With DFT (PBEsol), we obtain for the point defect V_Sc⁰ in Sc-Mo-Al compound Sc2MoAl3 in R-3m (24-atom simulation cell) a mean density of states in a window of roughly ±0.4 eV centred on EF of 0.733 states/eV per atom. With hybrid DFT (HSE06), we obtain for the (001) surface of FeCoNi3 in Cmcm (3.5 Å film) a theoretical energy gap of 0.00 eV. Calculations on the point defect Al_Ge (10-fold site) in ordered Hf0.25Ti0.75Ge0.5Si1.5 in C2 (substitution level 1/6) with HISS yield a mean density of states in a window of roughly ±0.4 eV centred on EF of 0.278 states/eV per atom. Calculations on the (001) facet of Pd-Au compound Pd4Au3 in Immm (film thickness 9.9 Å) with DFT (PBEsol) yield a work function Φ of 4.87 eV. With optPBE-vdW, we obtain for the (100) surface of Zr2Ge in I4/mmm (3.9 Å film) a work function Φ of 3.82 eV. Calculations on a neutral Br vacancy in CsO4Br in I41/amd (24-atom cell) with r²SCAN+SOC yield a magnitude of the largest atomic orbital magnetic moment of 0.003 μB. With MS2, we obtain for the Y-Hf-Rh compound Y2HfRh2 in P4/mbm a mean density of states in a window of roughly ±0.4 eV centred on EF of 0.773 states/eV per atom. Calculations on the (110) facet of Ba-Sn-Bi compound BaSnBi2 in Cmcm (film thickness 9.0 Å) with DFT (r2SCAN) yield a theoretical energy gap of 0.00 eV.